DFT results

| Crystal | Space group | Case | Theory | Result |
|---|---|---|---|---|
| CuPt-ordered InAlP2 | R3m | Hg substituting for In, 1 in 7 | PBEsol | cell length a 3.989 Å; cell parameter along the c axis 19.79 Å; average distance from the dopant site to its 4 nearest neighbors 2.506 Å; lattice volume change on a per-atom basis -0.386 % |
| AgAlCo | I4mm, No. 107 | (100) facet, 8.7 Å thick film | r2SCAN | work function 4.03 eV |
| CO₂V₂ | I4̄m2, No. 119 | 2D sheet, N = 3 layers | PBE+D3(BJ) | net magnetization 0.15 μB per atom |
| tetradymite (Bi₂STe₂) | - | 2D sheet, N = 2 layers | r2SCAN+D3(BJ) | electron effective mass m* 0.10 mₑ |